As1 Ga1, H-As pair (H_{i}–As_{Ga}), charge 0, spin 1/2, about C3v symmetry, nucleus: As with 1 H at 1.56 Å and 3 As at 2.52 Å, part of the defect, 2.52 Å from the atom with the most spin | r2SCAN on HSE06 geometries (remark: this charge is never the stable one; the isotropic part lacks core polarization; in a test radical the isotropic part was over 25% off the all-electron value) | isotropic ⁷⁵As hyperfine coupling a: 2522 MHz | axial ⁷⁵As hyperfine coupling b (A∥ = a + 2b): 29.3 MHz